First-principles data

[DFT (LDA)] monoclinic (P21/c) ZrO2 with La on 6.25% of the cation sites and compensating vacancies on 1.56% of the O sites, clamped to the polar phase's (001) plane at 0% biaxial strain, in its own lowest orientation, one quasi-random Zr30La2O63 cell (remark: not checked against measurements): pseudocubic lattice parameter, shortest axis = 5.041 angstrom, intermediate pseudo-cubic cell parameter = 5.239 angstrom, pseudocubic long-axis length = 5.246 angstrom
[optB88-vdW//r²SCAN+rVV10] Si(100)-(2×1), with one H on each dimer atom, reaction Si-H* + Hf(MeCp)2Me2 → Si-Hf(MeCp)2Me* + CH4 (Hf(MeCp)2Me2 = dimethylbis(methylcyclopentadienyl)hafnium), 1.18 nm² cell (remark: not checked against measurements): energy change of reaction from isolated reactants to adsorbed products = -1.48 eV, reaction energy including product desorption, relative to the separated reactants = -1.22 eV, desorption energy of the gaseous by-product = 0.26 eV
[one-shot HSE06 on r²SCAN+rVV10 orbitals and geometries] 5-cation-layer free-standing (100) slab of α-PbO2-structured GeO2 (Pbcn), orientation given in the axes of a 4.3 × 5.3 × 4.8 Å cell, both faces clean (remark: this method missed its lab check; the k-mesh can miss a band edge): IE from the bulk valence band edge (two-face mean) = 10.12 eV
[r²SCAN ΔSCF on r²SCAN+rVV10 geometries] hydroxylated monoclinic HfO2(-111), with 2.3 terminal OH and 2.3 bridging OH per nm², C atom (bonded to 3 H and O) of intact adsorbed MeOH, coverage 0.76 per nm² (remark: not checked against measurements): C 1s binding energy shift relative to C bonded to 3 H and O in gas-phase methanol = -0.93 eV, initial-state part of the C 1s shift (relative to C bonded to 3 H and O in gaseous MeOH) = 0.54 eV, final-state (screening) part of the C 1s shift (relative to C bonded to 3 H and O in gaseous MeOH) = -1.47 eV
[scalar-relativistic LDA] strontium–technetium neutral-atom pair in isolation, classical trajectories on the repulsive branch of the lowest potential curve found, at the stated c.m. energy (remark: not checked against measurements): momentum-transport cross section for collisions at 100 eV = 4.61 Å², momentum-transport cross section for collisions at 300 eV = 3.01 Å², momentum-transport cross section for collisions at 1000 eV = 1.68 Å², momentum-transport cross section for collisions at 3000 eV = 0.874 Å²
[ωB97M-V//ωB97X-D3(BJ)] reaction CF3CH2CHF2⁺(g) → CF3CH2CHF(g) + F⁺(g), parent molecule: 1,1,1,3,3-pentafluoropropane (remark: not checked against measurements; the ion is at best metastable): D(0 K) = 10.56 eV
[rev-vdW-DF2] *CH3CNCH3 → *CH3NCCH2 + *H on the Al/Ni-terminated NiAl(110) facet (remark: not checked against measurements): reaction energy at infinite separation of the adsorbed species = 0.23 eV
[r²SCAN+rVV10] ScF3(100) at its sixfold site, reaction Sc(acac)* + F* + Sn(acac)2(g) → Sc(acac)2* + SnF(acac)(g) at a top Sc atom (originally bonded to 6 F), 1.62 nm² cell (remark: not checked against measurements; a state may be metastable; crowded by its periodic images): reaction energy ΔE for taking up the ligand = -0.13 eV
[scalar-relativistic r²SCAN] an isolated pair of neutral Zn and Ag atoms, lowest electronic state found: HOMO eigenvalue at an interatomic distance of 2.2 Å = -4.27 eV, HOMO eigenvalue at an interatomic distance of 2.4 Å = -4.34 eV
[rev-vdW-DF2//r²SCAN+rVV10] bare (0001) face of alpha-phase Al2O3, reaction Al(HCOO)2* + HCOOH(g) → Al(HCOO)3* + H* (on O) at a top Al atom (originally bonded to 3 O), lateral cell area of 1.37 nm² (remark: not checked against measurements): reaction energy ΔE for taking up the ligand = -2.04 eV
[DFT (PBEsol)] titanium disilicide (TiSi2) (Fddd), H atoms randomly occupying interstitial sites, N_defects/N_sites = 11.9/100: typical nearest-neighbour H–H separation = 3.03 angstrom, typical dNN(H→Ti) = 1.83 angstrom, typical dNN(H→Si) = 1.79 angstrom, typical nearest-neighbour Ti–Ti separation = 3.18 angstrom, typical dNN(Ti→Si) = 2.54 angstrom, typical nearest-neighbour Si–Si separation = 2.50 angstrom
[RPBE on rescaled r²SCAN geometries] copper (Cu) (Fm-3m), Cl_Cu–F_Cu defect pair, 108-site supercell, 2.67 Å apart, on lattice sites 2.53 Å apart, sharing no host neighbours (remark: the same calculation in r2SCAN missed its lab check on indium's pairs in Cu and Ag): binding energy (positive for attraction) = 0.679 eV